The (100) surface of BaMgSnAs2 (Cmc21) (4.5 Å film) was studied in PBEsol, where its valence band maximum below the vacuum level equals 3.55 eV.

the BeSrSbH (11-20) surface (P3m1, #156) (16.8 Å film) was studied in MS-PBEl, where its valence band maximum below the vacuum level equals 4.18 eV.

Within N12, the WCuO4 (001) surface (P21/c, #14) (7.9 Å film) (remark: not the ground state) is found to have a valence band maximum below the vacuum level of 6.68 eV.

the ordered In0.2Al0.8As0.6Sb0.4 (010) surface (Imm2, #44) (8.4 Å film) was studied in PBEsol+D3, where its valence band maximum below the vacuum level equals 4.82 eV.

the ordered InP0.5Sb0.5 (110) surface (I-42d, #122) (4.4 Å film) was studied in PBEsol, where its valence band maximum below the vacuum level equals 5.09 eV.

Within TASK, the CaLi2I4 (110) surface (C2/m, #12) (17.3 Å film) is found to have a valence band maximum below the vacuum level of 6.91 eV.

Within PBEsol, the (100) surface of MgCd2Hg2S5 (I-4m2) (4.1 Å film) is found to have a valence band maximum below the vacuum level of 5.84 eV.

Within PBEsol, the AlGa2AsSe3 (010) surface (Cm, #8) (3.9 Å film) is found to have a valence band maximum below the vacuum level of 5.97 eV.

A nanosheet of AlGaSe3 was studied in PBEsol, where its valence band maximum below the vacuum level equals 6.16 eV.

Within r2SCAN, the SnCdGe2O6 (001) surface (C2/c, #15) (10.5 Å film) is found to have a valence band maximum below the vacuum level of 5.83 eV.

the Sc2Se3 (001) surface (Fddd, #70) (5.7 Å film) was studied in r2SCAN, where its valence band maximum below the vacuum level equals 5.40 eV.

the WNiO4 (001) surface (P21/c, #14) (5.0 Å film) was studied in PBEsol, where its valence band maximum below the vacuum level equals 6.25 eV.

Within PBEsol, the ordered In0.8Ga0.2As (100) surface (I-4, #82) (14.2 Å film) is found to have a valence band maximum below the vacuum level of 4.69 eV.

The (001) surface of Mo2RuTe4 (P-1) (14.1 Å film) was studied in LAK, where its valence band maximum below the vacuum level equals 4.83 eV.

the perovskite RuYO3 (001) surface (5.1 Å film) was studied in HSEsol (remark: doubtful: this k-mesh is coarse for a metal), where its valence band maximum below the vacuum level equals 5.64 eV.

Within LDA, a nanosheet of GeC (P2/m, #10) (1 layer) is found to have a valence band maximum below the vacuum level of 4.57 eV.